Computed values

DFT (LDA) predicts that PbHfMg2O6 (Amm2) has a cell volume per atom of 14.2 Å3/atom.